Calculated properties

With MACE-MPA-0 (machine-learned potential), we obtain for tetragonal Mg$_{4}$HgSeTe$_{4}$ in No. 82 a shear modulus (VRH average) of 13.82 GPa, an isotropic Young's modulus in the Voigt–Reuss–Hill (VRH) scheme of 36.68 GPa, an elastic tensor component C$_{11}$ of 50.80 GPa, an elastic tensor component C$_{12}$ of 25.95 GPa, an elastic tensor component C$_{13}$ of 29.69 GPa and an elastic tensor component C$_{33}$ of 46.47 GPa.
With optB88-vdW, we obtain for RbTaSBr4 in C2 a ΔH$_{f}$ of -1.61 eV atom⁻¹.
With r2SCAN+rVV10, we obtain for Sn2TiS3Se3 in P3m1 (at 1 GPa) an a-axis length of 3.652 Å, a unit-cell edge length c of 17.70 Å, a crystallographic density D$_{x}$ of 5.021 g/cc and an average nearest-neighbour interatomic distance of 2.566 Å.
With r²SCAN, we obtain for orthorhombic Y$_{2}$InGaN$_{4}$ in No. 38 an average electron effective mass of 0.23 mₑ.